CsLiZn₁₂Al₂ (Cm, no. 8) by r²SCAN+rVV10 -> magnetization M 0.00 μ_B/atom
GaTiO₃F (P4₂/m, no. 84) by r2SCAN meta-GGA -> magnetization M 0.00 μ_B/atom
CrSb₂O₆ (C2/c, no. 15) by r²SCAN+U -> magnetization M 0.00 μ_B/atom
K₉BaO(CN₂)₄F (P2, no. 3) by r2SCAN meta-GGA -> magnetization M 0.00 μ_B/atom
defect pyrochlore thallium niobate by r2SCAN meta-GGA -> magnetization M 0.00 μ_B/atom
Ni₃Al₂Si (P3̄m1, no. 164) by r2SCAN meta-GGA -> magnetization M 0.00 μ_B/atom
CsThIr₃Ge₃ (P4/nmm, no. 129) by r²SCAN+rVV10 -> magnetization M 0.00 μ_B/atom
NaCaLa₃O₆ (R3̄c, no. 167) by r2SCAN meta-GGA -> magnetization M 0.00 μ_B/atom
AgBi₅Ta₄O₁₈ (Cm, no. 8) by HSE06 hybrid DFT -> magnetization M 0.00 μ_B/atom
fluorite-type AuIn₂ by r2SCAN meta-GGA -> magnetization M 0.00 μ_B/atom
CaMg₂Ni₉ (R3̄m, no. 166) by r2SCAN meta-GGA -> magnetization M 0.32 μ_B/atom
Tm₄Ir₃Pt₉ (Pm3̄m, no. 221) by r2SCAN meta-GGA (remark: 4f moments left out) -> magnetization M 0.00 μ_B/atom
Sc₂NI (P6₃/mmc, no. 194) by r2SCAN meta-GGA -> magnetization M 0.00 μ_B/atom
Sc₈Hf₇WN₁₆ (R3̄m, no. 166) by r2SCAN meta-GGA -> magnetization M 0.00 μ_B/atom
Zr5CuCd4 (P4/n) by r2SCAN meta-GGA -> magnetization M 0.00 μ_B/atom
CaBi₄O₉ (P2/c, no. 13) by r²SCAN+rVV10 -> magnetization M 0.00 μ_B/atom